DFT results

Task: estimate the r2SCAN+rVV10 result for one CH4 molecule in TiSi2O6 in the amorphous state (remark: not checked against measurements; a learned potential made the glass; in some cells counted from a lower form of the glass).
Answer: ΔE_sol (free gas → lowest-energy site, negative if exothermic, median over 5 cells) -0.33 eV and E_sol + ΔZPE (lowest-energy site, free-gas reference, negative if bound, median of 5 cells) -0.27 eV

Q: What does r2SCAN+rVV10 give for one NO molecule in SiBCN glass (H atomic fraction 8%, model stoichiometry Si28B24N54C8H10) (remark: not checked against measurements; the glass is a bond-switching model; the search can miss sites where the gas takes an electron or reacts; for the intact gas, which may also react with the glass; in some cells counted from a lower form of the glass, or a structure isn't fully relaxed, or another electronic state may be lower)?
A: The ΔE_sol (free gas → lowest-energy site, negative if exothermic, median over 5 cells) is -0.48 eV and the E_sol + ΔZPE (lowest-energy site, free-gas reference, negative if bound, median of 5 cells) is -0.45 eV.

Task: estimate the PBE0-D3(BJ) on r2SCAN+rVV10 geometries result for one Kr atom in Nb2O5 in the amorphous state (remark: not checked against measurements; a learned potential made the glass).
Answer: ΔE_sol (free gas → lowest-energy site, negative if exothermic, median over 5 cells) 0.32 eV